- B2 TiRu (Pm-3m), In substituting for Ti, 1 in 16: r2SCAN length of lattice vector a 3.076 Å, mean distance between the dopant and its 8 nearest neighbours 2.732 Å, volume change per atom 0.877 %
- monoclinic AgCu₂Al₅ (Cm): r2SCAN length of lattice vector a 8.957 Å, unit-cell edge length b 2.830 Å, c-axis length 9.467 Å
- tetragonal Sr₂CaPd₃Sb₄ (P4̄m2): r2SCAN length of lattice vector a 4.638 Å, c-axis length 11.91 Å
- orthorhombic Mo₂Se₃Te (Imm2), bismuth replacing molybdenum (site 2 of 3), x_Bi = 25%: r²SCAN+rVV10 length of lattice vector a 3.486 Å, unit-cell edge length b 26.35 Å, c-axis length 6.308 Å, mean distance between the dopant and its 6 nearest neighbours 2.833 Å, volume change per atom 9.429 %